Calculations on a 2D slab of rhombohedral BiSbSeTe<sub>2</sub> (R3m) (1 layer) with DFT-LDA (remark: doubtful) yield an electron affinity of 4.73 eV. Calculations on the H<sub>N</sub> defect in orthorhombic Ta<sub>2</sub>CN (Pmma) (1 in 8) with DFT-LDA yield a density of states within about 0.4 eV of the Fermi level of 0.460 states/eV per atom. Calculations on Ce2PAs (R-3m) with MACE-MPA-0 (machine-learned potential) yield a shear modulus (Hill average) of 45.99 GPa, a Young's modulus (Hill average) of 111.7 GPa, an elastic constant C11 of 123.1 GPa, an elastic constant C12 of 28.33 GPa, an elastic constant C13 of 44.03 GPa and an elastic constant C33 of 106.3 GPa. Calculations on a (100)-oriented film of Ni<sub>2</sub>GeSi (about 9 Å thick, with Sn for the outermost Ge) with DFT-LDA yield a density of states within about 0.2 eV of the Fermi level of 0.346 states/eV per atom. Calculations on the (100) surface of Fe2Ni3 (C2/m) (3.6 Å film) with GGA-PBE (remark: doubtful: the k-mesh, or the interpolation on it, may be too coarse) yield a density of states within about 0.2 eV of the Fermi level of 1.023 states/eV per atom and a spin polarisation near the Fermi level of -64.94 %. With GGA-PBE, we obtain for a (101)-oriented surface of anti-ThCr2Si2-type Ce<sub>2</sub>BiO<sub>2</sub> (3.9 Å film) a work function of 2.60 eV. Calculations on orthorhombic Mo<sub>2</sub>CSi (Pmn2<sub>1</sub>) with SevenNet-0 (machine-learned potential) yield a bulk modulus of 207 GPa. Calculations on tetragonal Ba<sub>2</sub>S<sub>3</sub> (I4<sub>1</sub>md) with PBEsol+D3(BJ) yield a volume of 26.7 Å³/atom. Calculations on the Al<sub>Ga</sub> defect in rhombohedral GaB<sub>4</sub>N<sub>3</sub>P<sub>2</sub> (R3m) (1 in 4) with GGA-PBEsol yield a calculated gap between filled and empty levels of 0.000 eV. Calculations on a (110)-oriented film of GaN (about 10 Å thick) with DFT-LDA yield a calculated band gap of 1.69 eV. Calculations on orthorhombic Na<sub>2</sub>LiN<sub>3</sub>O<sub>6</sub> (Imm2) with SevenNet-l3i5 (machine-learned potential) yield an energy of formation of -0.90 eV/atom. Calculations on the (001) surface of MoFe2B4 (Immm) (18.8 Å film) with GGA-PBEsol yield a net moment of 0.28 μB/atom. Calculations on tetragonal TiSn<sub>3</sub>Si<sub>4</sub>S<sub>16</sub> (I-4m2) with PBE+D3(BJ) yield an energy of formation of -0.60 eV/atom. With DFT-LDA, we obtain for a neutral F interstitial in rutile SnO2 (P42/mnm) (24-atom cell) a net spin moment of the cell of 1 μB and a largest spin moment on one atom of 0.316 μB. With GGA-PBE, we obtain for monoclinic SrCaCd<sub>4</sub>Sb<sub>4</sub> (C2/m) a density of states within about 0.4 eV of the Fermi level of 0.048 states/eV per atom. With DFT-LDA, we obtain for a 2D slab of rhombohedral In<sub>2</sub>SeS (R3m) (2 layers) (remark: doubtful) an electron affinity of 4.92 eV. With r²SCAN, we obtain for a neutral Y vacancy in YInO3 (R32) (30-atom cell, from the pure elements) a defect formation energy of 14.22 eV. With PET-OMat-S (machine-learned potential), we obtain for a (11-20)-oriented surface of hexagonal GaAs (P6<sub>3</sub>/mmc) (3.8 Å film) a surface energy of 0.14 J/m2. As measured, GaAs (zinc-blende, F-43m) has a surface energy of 0.86 J/m² ((110) face). With GGA-PBE, we obtain for a 2D slab of Al<sub>3</sub>BN<sub>4</sub> (remark: doubtful: the cell and its end members may not have kept one structure) an energy of mixing from BN and AlN as such sheets of 196.3 meV/atom. Calculations on a 2D slab of rhombohedral B<sub>2</sub>CTe (R3m) (2 layers) with rev-vdW-DF2 yield a cleavage energy of 0.64 J/m2. With r2SCAN+D3(BJ), we obtain for a 2D slab of trigonal Sn<sub>2</sub>SeS<sub>3</sub> (P-3m1) (2 layers) an electron affinity of 5.21 eV. Calculations on the (010) surface of GaAl2PAs2 (Imm2) (6.0 Å film) with LAK yield an ionization energy of 5.69 eV. Calculations on the (110) surface of TiCu (P4/mmm) (5.6 Å film) with GGA-PBE yield a work function of 3.92 eV. Calculations on Sb substituting for P in a sheet of P (under +0.8% of biaxial strain in its plane, 12.5% Sb) with GGA-PBE (remark: doubtful) yield an electron affinity of 3.84 eV.